Calculated properties

r2SCAN+rVV10 predicts that AmO2(IO3)2 (space group P21/c) has a VB1–VB2 splitting in the spin channel of the VBM of 0.00 eV.
DFT (r2SCAN) gives CsK₂PuF₆ (space group R3, no. 146) a VB1–VB2 splitting in the spin channel of the VBM of 0.20 eV.
DFT (r2SCAN) gives K2Ca2IrO6 (space group C2/m) a VB1–VB2 splitting in the spin channel of the VBM of 0.00 eV.
r2SCAN+rVV10 predicts that MnOs₂O₈ (space group P1̄, no. 2) has a VB1–VB2 splitting in the spin channel of the VBM of 0.47 eV.
r2SCAN+U+rVV10 gives Rb2MoIBr5 (space group I4mm) a VB1–VB2 splitting in the spin channel of the VBM of 0.00 eV.
DFT (r2SCAN) predicts that CsNiHfS₃ (space group P1̄, no. 2) has a VB1–VB2 splitting in the spin channel of the VBM of 0.06 eV.
r2SCAN+U+rVV10 predicts that MnH2I5 (space group P1) has a VB1–VB2 splitting in the spin channel of the VBM of 0.08 eV.
DFT (r2SCAN) gives Cu₂MgV₂O₈ (space group P2₁/c, no. 14) a VB1–VB2 splitting in the spin channel of the VBM of 0.00 eV.
DFT (r2SCAN) gives HgSbF₆ (space group P4₂/mcm, no. 132) a VB1–VB2 splitting in the spin channel of the VBM of 0.00 eV.
DFT (r2SCAN) gives CsPt(SO₄)₂ (space group P1̄, no. 2) a VB1–VB2 splitting in the spin channel of the VBM of 0.13 eV.
DFT (r2SCAN) gives CmHTe (space group P6̄m2, no. 187) a VB1–VB2 splitting in the spin channel of the VBM of 0.26 eV.
r2SCAN+U+rVV10 predicts that CoTcO₄Br (space group P1̄, no. 2) has a VB1–VB2 splitting in the spin channel of the VBM of 0.01 eV.
DFT (r2SCAN) predicts that Cu₃Sb(PO₄)₄ (space group Pm, no. 6) has a VB1–VB2 splitting in the spin channel of the VBM of 0.47 eV.
r2SCAN+rVV10 predicts that Rb₃Ce₂PuTe₆ (space group C2/m, no. 12) has a VB1–VB2 splitting in the spin channel of the VBM of 0.00 eV and a splitting between the highest spin-up and highest spin-down valence states of 0.37 eV.
r2SCAN+U predicts that BaNi₂Sc₈O₁₅ (space group Cmc2₁, no. 36) has a VB1–VB2 splitting in the spin channel of the VBM of 0.00 eV.
r2SCAN+rVV10 predicts that SrCaCuO₂Br₂ (space group I4mm, no. 107) has a VB1–VB2 splitting in the spin channel of the VBM of 0.64 eV.
r2SCAN+rVV10 gives K₂VTe₃ (space group P1̄, no. 2) a VB1–VB2 splitting in the spin channel of the VBM of 0.01 eV.
r2SCAN+U gives cobalt niobate (CoNb₂O₆) (space group C2/m, no. 12) a VB1–VB2 splitting in the spin channel of the VBM of 0.13 eV.
r2SCAN+U+rVV10 predicts that Na₂InVBr₆ (space group P1, no. 1) has a VB1–VB2 splitting in the spin channel of the VBM of 0.04 eV.
r2SCAN+rVV10 gives CuBr2 (space group C2/m) a VB1–VB2 splitting in the spin channel of the VBM of 0.03 eV.
DFT (r2SCAN) predicts that triclinic copper tungstate has a VB1–VB2 splitting in the spin channel of the VBM of 0.03 eV.
DFT (r2SCAN) gives Li₂CuF₅ (space group C2/c, no. 15) a VB1–VB2 splitting in the spin channel of the VBM of 0.00 eV.
r2SCAN+rVV10 gives RbGdTe₄ (space group P4/nbm, no. 125) a VB1–VB2 splitting in the spin channel of the VBM of 0.63 eV.
r2SCAN+U predicts that MgAl₄VO₈ (space group R3m, no. 160) has a VB1–VB2 splitting in the spin channel of the VBM of 0.00 eV.
DFT (r2SCAN) predicts that BaMnPF (space group P4/nmm, no. 129) has a VB1–VB2 splitting in the spin channel of the VBM of 0.00 eV.
r2SCAN+U predicts that K2MgCoF6 (space group P4/mmm) has a VB1–VB2 splitting in the spin channel of the VBM of 0.00 eV.
r2SCAN+U gives chiolite-type Na₅Fe₃F₁₄ (space group P4/mnc, no. 128) a VB1–VB2 splitting in the spin channel of the VBM of 0.00 eV and a splitting between the highest spin-up and highest spin-down valence states of 0.21 eV.
r2SCAN+U predicts that K₃Zn₂MnF₉ (space group P4/mmm, no. 123) has a VB1–VB2 splitting in the spin channel of the VBM of 0.23 eV.
DFT (r2SCAN) predicts that Ag₅In₂F₁₂ (space group C2/m, no. 12) has a VB1–VB2 splitting in the spin channel of the VBM of 0.25 eV.
r2SCAN+U predicts that Ca2Fe2O5 (space group Pbam) has a VB1–VB2 splitting in the spin channel of the VBM of 0.00 eV.
DFT (r2SCAN) predicts that Ba20Ga5Ir7O44 (space group Pm) has a VB1–VB2 splitting in the spin channel of the VBM of 0.00 eV.
DFT (r2SCAN) gives Zn2MnN3 (space group Cmc21) a VB1–VB2 splitting in the spin channel of the VBM of 0.40 eV.